Computed values

| compound | system | theory | remark | a_iso(⁷³Ge) [MHz] | b(⁷³Ge) (hyperfine tensor with A∥ = a + 2b) [MHz] |
|---|---|---|---|---|---|
| Ge | defect pair of Si on a lattice site and N on a lattice site (Si_Ge–N_Ge), at the measured lattice, charge 0, spin 1/2, about Cs symmetry, nucleus: Ge with 4 Ge at 2.45 Å, 4.0 Å from the atom with the most spin, mean of 2 alike | DD-PBE0 on HSE06 geometries | the isotropic part lacks core polarization | -11.3 | -1.92 |
| zinc-blende SiGe | Se-on-Si substitution (Se_Si), an ordered alloy, charge +1, spin 1/2, about Td symmetry, nucleus: Ge with 3 Si at 2.38 to 2.39 Å and 1 Se at 2.60 Å, with the most spin, mean of 4 alike | DD-PBE0 on HSE06 geometries | the isotropic part lacks core polarization | -11.7 | -5.97 |
| argutite (GeO2) | As-on-Ge substitution (As_Ge), charge 0, spin 1/2, about D2h symmetry, nucleus: Ge with 6 O at 1.88 to 1.91 Å, 3.45 Å from the atom with the most spin, mean of 4 alike | HSE | this charge is never the stable one; the isotropic part lacks core polarization | -14.2 | -0.27 |
| A-La2O3 | defect pair of an Y-on-La substitution and a Ge-on-La substitution (Y_La–Ge_La), charge 0, spin 1/2, about Cs symmetry, nucleus: Ge with 4 O at 1.88 to 1.93 Å, part of the defect and with the most spin | r²SCAN on HSE06 geometries | this charge is never the stable one; the isotropic part lacks core polarization | -686 | -12.4 |
| cubic Y2O3 | defect pair of a Hf-on-Y substitution and a Ge-on-Y substitution (Hf_Y–Ge_Y), charge -1, spin 1/2, on the Y site with 6 O at a mean 2.28 Å and the Y site with 6 O at a mean 2.28 Å, about C1 symmetry, nucleus: Ge with 2 O at 1.91 to 1.95 Å, part of the defect and with the most spin | HSE | the isotropic part lacks core polarization | -51.9 | -29.1 |